Computed values

monoclinic Ag1 Np2 S6 Tl3 [C2/m, No. 12] by r²SCAN+rVV10 → Np–S nearest-neighbor distance 2.69 Å, Ag–S nearest-neighbor distance 2.75 Å, Tl–S nearest-neighbor distance 3.13 Å
monoclinic Cl8 In1 Pb2 Tl1 [P2/m, No. 10] by r²SCAN+rVV10 → In–Cl nearest-neighbor distance 2.52 Å, Pb–Cl nearest-neighbor distance 2.80 Å, Tl–Cl nearest-neighbor distance 3.06 Å
orthorhombic Gd1 Ni1 Si2 [Cmcm, No. 63] by r²SCAN → Ni–Si nearest-neighbor distance 2.26 Å, Gd–Si nearest-neighbor distance 3.03 Å
orthorhombic Al1 Sr2 Zn5 [Cmcm, No. 63] by r²SCAN → shortest Zn–Zn distance 2.58 Å, Zn–Al nearest-neighbor distance 2.62 Å, Sr–Zn nearest-neighbor distance 3.20 Å